{"compound": "Li2Tl2Se3S", "space_group": "C2", "method": "r2SCAN with spin–orbit coupling", "valence-band spin-orbit splitting ΔSO [eV]": 0.31, "spin-splitting energy ΔE (VB) [meV]": 5, "VB spin-splitting coefficient α [eV Å]": 0.31, "conduction-band spin splitting [meV]": 0.00, "SOC-induced spin-splitting parameter α (conduction band) [eV Å]": 0.24}
{"compound": "TiCoOsAl", "space_group": "F-43m", "method": "r2SCAN with spin–orbit coupling", "valence-band spin-orbit splitting ΔSO [eV]": 0.19, "spin-splitting energy ΔE (VB) [meV]": 17, "conduction-band spin splitting [meV]": 0.00, "SOC-induced spin-splitting parameter α (conduction band) [eV Å]": 0.09}
{"compound": "K2NaIrO6", "space_group": "Fm-3m", "method": "r2SCAN with spin–orbit coupling", "valence-band spin-orbit splitting ΔSO [eV]": 0.019, "spin-splitting energy ΔE (VB) [meV]": 0.00, "VB spin-splitting coefficient α [eV Å]": 0.00, "conduction-band spin splitting [meV]": 0.00, "SOC-induced spin-splitting parameter α (conduction band) [eV Å]": 0.00}
{"compound": "CdZn2S3", "space_group": "Cc", "method": "r2SCAN with spin–orbit coupling", "valence-band spin-orbit splitting ΔSO [eV]": 0.051, "spin-splitting energy ΔE (VB) [meV]": 0.00, "conduction-band spin splitting [meV]": 0.00}
{"compound": "Zn2SnGeAs4", "space_group": "I-4", "method": "r2SCAN with spin–orbit coupling", "valence-band spin-orbit splitting ΔSO [eV]": 0.31, "spin-splitting energy ΔE (VB) [meV]": 0.00, "conduction-band spin splitting [meV]": 0.00, "SOC-induced spin-splitting parameter α (conduction band) [eV Å]": 0.11}
{"compound": "C24H18BrCo2KO8", "space_group": "P-1", "method": "r2SCAN with spin–orbit coupling", "valence-band spin-orbit splitting ΔSO [eV]": 0.41, "spin-splitting energy ΔE (VB) [meV]": 0.00, "VB spin-splitting coefficient α [eV Å]": 0.00, "conduction-band spin splitting [meV]": 0.00, "SOC-induced spin-splitting parameter α (conduction band) [eV Å]": 0.00}
{"compound": "MgTe", "space_group": "Pm-3n", "method": "r2SCAN with spin–orbit coupling", "valence-band spin-orbit splitting ΔSO [eV]": 0.16, "spin-splitting energy ΔE (VB) [meV]": 0.00, "VB spin-splitting coefficient α [eV Å]": 0.00, "conduction-band spin splitting [meV]": 0.00, "SOC-induced spin-splitting parameter α (conduction band) [eV Å]": 0.00}
{"compound": "Ag2InGaSe4", "space_group": "I-4", "method": "r2SCAN with spin–orbit coupling", "valence-band spin-orbit splitting ΔSO [eV]": 0.21, "spin-splitting energy ΔE (VB) [meV]": 18, "VB spin-splitting coefficient α [eV Å]": 0.33, "conduction-band spin splitting [meV]": 0.00, "SOC-induced spin-splitting parameter α (conduction band) [eV Å]": 0.10}
{"compound": "CaAcPTe", "space_group": "R3m", "method": "r2SCAN with spin–orbit coupling", "valence-band spin-orbit splitting ΔSO [eV]": 0.46, "spin-splitting energy ΔE (VB) [meV]": 0.00, "conduction-band spin splitting [meV]": 6, "SOC-induced spin-splitting parameter α (conduction band) [eV Å]": 0.28}
{"compound": "AgCuHgI4", "space_group": "P222", "method": "r2SCAN with spin–orbit coupling", "valence-band spin-orbit splitting ΔSO [eV]": 0.42, "spin-splitting energy ΔE (VB) [meV]": 0.00, "VB spin-splitting coefficient α [eV Å]": 0.12, "conduction-band spin splitting [meV]": 0.00, "SOC-induced spin-splitting parameter α (conduction band) [eV Å]": 0.22}
{"compound": "CdSiAsP", "space_group": "I212121", "method": "r2SCAN with spin–orbit coupling", "valence-band spin-orbit splitting ΔSO [eV]": 0.19, "spin-splitting energy ΔE (VB) [meV]": 9, "VB spin-splitting coefficient α [eV Å]": 0.27, "conduction-band spin splitting [meV]": 0.00, "SOC-induced spin-splitting parameter α (conduction band) [eV Å]": 0.09}
{"compound": "LaGaF6", "space_group": "Fm-3m", "method": "r2SCAN with spin–orbit coupling", "valence-band spin-orbit splitting ΔSO [eV]": 0.032, "spin-splitting energy ΔE (VB) [meV]": 0.00, "VB spin-splitting coefficient α [eV Å]": 0.00, "conduction-band spin splitting [meV]": 0.00, "SOC-induced spin-splitting parameter α (conduction band) [eV Å]": 0.00}